DFT results

At the transition-state theory on RPBE//r²SCAN+rVV10 level, the reaction O-AlMe2* + H2O → O-AlMe(OH)* + CH4 (co-reactant's ligand exchange; following O-H* + AlMe3 → O-AlMe2* + CH4; the grafted Al is bonded to two O and one OH of the surface) on hydroxylated m-HfO₂(001) slab carrying 7.6 bridging OH groups per square nanometre (1.06 nm² cell) (remark: r2SCAN+rVV10 missed its lab check on barriers; the barrier may be largely the molecule's release from another site; this method's largest rise lies between other states) shows a log10 reaction rate (s⁻¹ per free site, from the gas, 1 Torr, 200 °C) of -5.6, a log10 reaction rate (s⁻¹ per free site, from the gas, 1 Torr, 300 °C) of -4.4, a log10 reaction rate (s⁻¹ per free site, from the gas, 1 Torr, 400 °C) of -3.5, a log10 k for the surface reaction of the adsorbed reactant (k in s⁻¹, 100 °C) of 0.3, a log10 k for the surface reaction of the adsorbed reactant (k in s⁻¹, 200 °C) of 3.0 and a log10 k for the surface reaction of the adsorbed reactant (k in s⁻¹, 300 °C) of 4.7.
According to rev-vdW-DF2, the band of the bend of OH bonded to Hf and Si (mixed with the Si-O stretch of OH bonded to Si; one mode per cell) at the reacting site before the step O-H* + O-Hf(OMe)3* → (O)2Hf(OMe)2* + MeOH (earlier: Hf(OMe)4 monomer binds at O-H and loses OMe as MeOH) on amorphous SiO₂ slab bearing 4.1 OH per square nanometer of surface (1.5 nm² cell) (remark: not checked against measurements; one small patch, and a learned potential made the glass) has a per-cell infrared absorption intensity for light polarized normal to the surface of 55 km/mol.